Calculated properties

With PET-OMat-S (machine-learned potential), we obtain for gallium scandium aluminum nitride (GaSc$_{2}$AlN$_{4}$) [Pm] a formation energy from the elements of -1.30 eV/atom.
With LDA, we obtain for ordered Cd$_{0.5}$Zn$_{0.5}$Se [R3m] a formation energy from the elements of -0.57 eV/atom.
With SevenNet-l3i5 (machine-learned potential), we obtain for ordered GeS$_{0.5}$Te$_{0.5}$ [Cm] a formation energy from the elements of -0.15 eV/atom.
Calculations on lead sulfide [P6$_{3}$mc] with PBE (remark: doubtful: it includes the strain energy of another functional's geometry) yield a formation energy from the elements of -0.49 eV/atom. In experiments on PbS (galena, Fm-3m), the formation enthalpy is -24 kcal/mol (298 K).
With r²SCAN, we obtain for SnGe2SiO8 [P2] (remark: doubtful: it includes the strain energy of another functional's geometry) a formation energy from the elements of -2.03 eV/atom.
With SevenNet-0 (machine-learned potential), we obtain for palladium chromium antimonide (PdCrSb$_{2}$) [P-3m1] a formation energy from the elements of -0.23 eV/atom.
Calculations on calcium gallium carbide (CaGa$_{2}$C$_{2}$) [P2/m] with r2SCAN+rVV10 (remark: doubtful: it includes the strain energy of another functional's geometry) yield a formation energy from the elements of 0.42 eV/atom.
With revPBE+D3(BJ), we obtain for aluminum indium gallium nitride (Al$_{5}$InGa$_{2}$N$_{8}$) [Cm] (remark: doubtful: it includes the strain energy of another functional's geometry) a formation energy from the elements of -0.94 eV/atom.
Calculations on Hf1 O6 Pb1 Sr1 Ti1 [I-4] with SevenNet-0+D3(BJ) (machine-learned potential) yield a formation energy from the elements of -2.96 eV/atom.
With r2SCAN+D3(BJ), we obtain for Mo1 S2 Se2 W1 [Pm] a formation energy from the elements of -0.85 eV/atom.
With PET-OMAD-S (machine-learned potential), we obtain for TiRu2Al [P4/mmm] a formation energy from the elements of -0.74 eV/atom.
Calculations on MgCdZnO3 [Cm] with r²SCAN yield a formation energy from the elements of -1.89 eV/atom.